Calculated properties

PBEsol on r2SCAN geometries predicts that an extra In atom in amorphous Ta2N (relaxed from the largest voids, mean over sites) (remark: not checked against measurements; a learned potential made the glass) has an E_sol vs. bulk In of 1.14 eV. r2SCAN+rVV10 on rescaled r2SCAN geometries predicts that interstitial C in Ti (P63/mmc) (most stable site, C next to 6 Ti, C taken from CH4 with release of H2) (remark: the same calculation in r2SCAN missed its lab check on heats of solution) has a heat of solution without zero-point correction of -0.71 eV and a heat of solution with the ZPE correction calculated in r2SCAN of -1.27 eV. optB86b-vdW on r2SCAN geometries predicts that a Cu dopant on a Si site in CoSi₂ (Fm-3m, no. 225) (rich limits set by the pure elements or spontaneous vacancies, ignoring other compounds) (remark: not checked against measurements) has an E_sol(Cu), Co-rich, μ_Cu = E_bulk(Cu) of 0.84 eV and an E_sol(Cu), Si-rich, μ_Cu = E_bulk(Cu) of 1.51 eV. HSE06 on r2SCAN geometries gives an interstitial Al solute atom in amorphous Si:H with c_H = 10 at.% (charge +1, Fermi level at mid-gap, mean over cells' lowest sites) (remark: not checked against measurements; a learned potential made the glass; the glass settled further in some cells) a dissolution energy with respect to a free Al atom of -3.45 eV. r2SCAN+rVV10 on r2SCAN geometries predicts that amorphous HfO₂ with one added Co atom (charge -1, Fermi level at mid-gap, mean over cells' lowest sites) (remark: not checked against measurements; a learned potential made the glass; the glass settled further in some cells) has an E_sol vs. bulk Co of 3.27 eV and a dissolution energy with respect to a free Co atom of -1.62 eV. r2SCAN+rVV10 predicts that one Kr atom in Si₃N₄ with an amorphous structure (at one cell's lowest site, centred 2.64 Å from the nearest atom of the undisturbed glass, closest contact Kr to N 2.82 Å) (remark: not checked against measurements; a learned potential made the glass) has an E_sol (vs. free gas, < 0 if bound) of 1.67 eV and a ZPE term in the dissolution energy of 0.03 eV. HSE06 on r2SCAN geometries gives Cu interstitial in a-SiOCN with 11% H (charge -1, Fermi level at mid-gap, mean over cells' lowest sites) (remark: not checked against measurements; the glass is a bond-switching model) a dissolution energy with respect to a free Cu atom of -0.81 eV. r2SCAN on r2SCAN+rVV10 geometries gives one Ar atom in Si₂₇C₁₈O₄₅H₅₄ model of porous organosilicate glass (SiCOH) with two methyls for every three silicon atoms (at one cell's lowest site, centred 2.83 Å from the nearest atom of the undisturbed glass, closest contact Ar to H 2.98 Å) (remark: not checked against measurements; the glass is a bond-switching model) an E_sol (vs. free gas, < 0 if bound) of -0.05 eV. PBE0-D3(BJ) on r2SCAN+rVV10 geometries gives one N2 molecule in hydrogenated amorphous silicon nitride (SiN:H) with 20% H (modelled as Si44N62H26) (at one cell's lowest site, centred 2.9 Å from the nearest atom of the undisturbed glass, closest contact N to H 2.42 Å) (remark: not checked against measurements; the glass is a bond-switching model; for the intact gas, which may also react with the glass) an E_sol (vs. free gas, < 0 if bound) of -0.38 eV. RPBE on r2SCAN geometries predicts that amorphous TiSi with one added Ir atom (relaxed from the largest voids, mean over sites) (remark: not checked against measurements; a learned potential made the glass) has an E_sol vs. bulk Ir of -1.34 eV. optB86b-vdW on r2SCAN geometries gives Zn on Ti's site in TiSi2 (Fddd) (rich limits set by the pure elements or spontaneous vacancies, ignoring other compounds) (remark: not checked against measurements) an E_sol(Zn), Ti-rich, μ_Zn = E_bulk(Zn) of 3.52 eV and an E_sol(Zn), Si-rich, μ_Zn = E_bulk(Zn) of 1.87 eV. PBEsol on rescaled r2SCAN geometries gives interstitial P in RuAl (Pm-3m, no. 221) (most stable site, P next to 2 Al and 4 Ru, P taken from P2 gas) (remark: not checked against measurements) a heat of solution without zero-point correction of 1.62 eV and a heat of solution with the ZPE correction calculated in r2SCAN of 1.69 eV. PBEsol on r2SCAN geometries predicts that amorphous Si₃N₄ with one added Be atom (charge +2, Fermi level at mid-gap, mean over cells' lowest sites) (remark: not checked against measurements; a learned potential made the glass; the guest binds to a flaw of the glass in some cells) has an E_sol vs. bulk Be of -0.41 eV and a dissolution energy with respect to a free Be atom of -4.39 eV. r2SCAN gives an extra Y atom in amorphous TiN (relaxed from the largest voids, mean over sites) (remark: not checked against measurements; a learned potential made the glass; the glass settled further at some sites) an E_sol vs. bulk Y of -1.06 eV. DD-PBE0 on r2SCAN geometries gives amorphous Sc₂O₃ with one added Al atom (charge +1, Fermi level at mid-gap, mean over cells' lowest sites) (remark: not checked against measurements; a learned potential made the glass; charge or spin leaves the guest in some cells; an electronic state is unsure; the glass settled further in some cells; this method may prefer other sites) a dissolution energy with respect to a free Al atom of -4.46 eV. RPBE on r2SCAN geometries gives an extra Ti atom in amorphous Ta36Si14N50 (relaxed from the largest voids, mean over sites) (remark: not checked against measurements; a learned potential made the glass; the glass settled further at some sites) an E_sol vs. bulk Ti of -1.29 eV.